Calculated properties

crystal	space group	system	functional	remark	result
cubic intermetallic Mo3Al	Pm-3n	Cr3Si-type crystal, [100] tensile test, cell otherwise free to relax	r²SCAN	-	strain energy at 1% tensile strain 1.8 meV per atom; strain energy at 2.5% tensile strain 10.8 meV per atom; strain energy at 5% tensile strain 41.0 meV per atom; strain energy at 7.5% tensile strain 87.4 meV per atom; strain energy at 10% tensile strain 147.0 meV per atom; strain energy at 12.5% tensile strain 217.1 meV per atom
MgO	Fm-3m	Os on Mg's site, charge +3, spin 3/2, about Oh symmetry, nucleus: Os with 6 O at 1.96 to 1.97 Å, part of the defect and with the most spin	PBEsol on HSE06 geometries	transition-metal guests' couplings missed their lab check; the orbital term is left out, and may be large; the isotropic part lacks core polarization	axial part b of the ¹⁸⁹Os hyperfine interaction (A∥ = a_iso + 2b) 0.00 MHz
pre-reactive complex for gas-phase ligand exchange between Ti(CH3)Cl3 and SiH3N(CH3)2 to give Ti(N(CH3)2)(CH3)Cl2 and SiH3Cl	-	singlet spin state	ωB97X-D3(BJ)	-	r(Si–Cl) for the bond made in the reaction 3.30 Å; Mayer bond order (MBO) of the Si–Cl bond created during the reaction 0.03
(0001)-oriented wurtzite Al0.75Y0.25N between short-circuited carbon-terminated TaC(111) electrodes	-	8 cation layers thick, ordered alloy with minority cations in zigzag chains, rock-salt TaC strained to match the film, abrupt interfaces, single domain	PBEsol on r2SCAN+rVV10 geometries	the same calculation in HSE06 missed its lab check; the electrode is strained by up to 6.2%	electron barrier height for polarization directed away from the interface 0.87 eV; n-type Schottky barrier with polarisation pointing towards the interface 1.70 eV; p-type SBH (polarization away from the interface) 1.85 eV; p-type SBH (polarization into the interface) 1.02 eV